Calculated properties

Si(100)-2×1 with each dimer capped by one NH₂ and one H and all NH₂ aligned along one side of the row, etch step (*Si)2(*SiH)Si(NH2) + HBr(g) → (*Si)2SiBr(NH2) + *SiH2 (HBr breaking the Si-Si dimer bond), periodic slab with a lateral area of 1.18 nm² | RPBE//r²SCAN+rVV10 (remark: r2SCAN+rVV10 missed its lab check on barriers; a higher saddle may lie on the way; a proton is already shared or passed in the adsorbed state) | intrinsic activation barrier (referenced to the adsorbed reactants): 1.42 eV
α-cristobalite SiO₂(101) with 4.9 Si-CH₃ per nm², etch step (*O)3Si(CH3) + HF(g) + H2O(g) → (*O)3SiF + CH4(g) + H2O(g) (HF replacing CH3, with H2O as the proton's relay), periodic slab with a lateral area of 1.63 nm² | rev-vdW-DF2//r²SCAN+rVV10 (remark: r2SCAN+rVV10 missed its lab check on barriers) | intrinsic activation barrier (referenced to the adsorbed reactants): 1.99 eV | transition state energy ETS referenced to the free reactants: 1.12 eV | reverse barrier from the adsorbed products: 3.02 eV
Ge(111) with one H on each top Ge atom, etch step (*Ge)GeCl3 + H(g) → *Ge• + GeHCl3(g) (H• breaking the last Ge-Ge back bond), lateral cell area of 1.25 nm² | RPBE//r²SCAN+rVV10 (remark: r2SCAN+rVV10 missed its lab check on barriers; its electronic state is in doubt; semilocal DFT tends to lower or remove radicals' barriers) | ΔE‡ relative to the adsorbed state: 0.29 eV | apparent activation barrier relative to the separated reactants: 0.36 eV | reverse barrier from the adsorbed products: 1.84 eV | overall barrier height with desorption, max(Ej − Ei) for state j after state i: 0.36 eV
NH₂/NH-terminated a-Si₃N₄ (4.3 NH₂ nm⁻², 4.3 NH nm⁻²), etch step (*N)SiF3 + HF(g) → *NH + SiF4(g) (HF breaking the last Si-N back bond, with a neighbouring group of the surface as the proton's relay; once the site has reacted with 2 HF), at the Si atom initially coordinated to three F at 1.58, 1.58 and 1.58 Å and one N at 1.67 Å, breaking the 1.67 Å bond, 1.16 nm² supercell | HSE06-D3(BJ)//r²SCAN+rVV10 (remark: r2SCAN+rVV10 missed its lab check on barriers; a higher saddle may lie on the way; its edge-sharing tetrahedra may be unusually reactive; one patch of a glass that a learned potential made; one site of one small amorphous model; the surface is metastable, as it has a lower form) | Ea from an intermediate: 2.63 eV | transition state energy ETS referenced to the free reactants: 1.74 eV
bare GaAs(110) surface, reaction Zn(CH3)2(g) → ZnCH3* + CH3* (dissociative adsorption; ZnCH3 goes to the As atom and CH3 to the Ga atom) at two top atoms that face each other across a trough (bare Ga and bare As), 1.35 nm² slab cell | HSE06-D3(BJ)//r²SCAN+rVV10 (remark: r2SCAN+rVV10 missed its lab check on barriers) | transition-state energy relative to the adsorbed state: 0.03 eV | relative energy of the transition state (zero = separated reactants): -0.79 eV | ΔE‡_rev: 0.26 eV | energetic span of the reaction path (largest rise from any state to a later one): 0.03 eV
Si₀.₅Ge₀.₅(100)-(2×1) surface, each dimer atom capped by one H, etch step Cl2(g) → Cl (on a further Ge) + Cl (on a further Si), with the surface's Si-Ge parted (the first reaction of Cl2 near the Si-Ge dimer bond of (*Ge)2(*GeH)SiH), near the site: one Ge atom starts bonded to H at 1.54, Si at 2.40, Si at 2.41, Si at 2.44 Å, 1.22 nm² cell | RPBE//r²SCAN+rVV10 (remark: r2SCAN+rVV10 missed its lab check on barriers; another bond may react more easily; one random arrangement of the alloy) | ΔE‡ relative to the adsorbed state: 0.34 eV | apparent activation barrier relative to the separated reactants: 0.43 eV | activation barrier in the reverse direction: 2.84 eV | effective barrier, defined as the largest rise from any state to a later state: 0.43 eV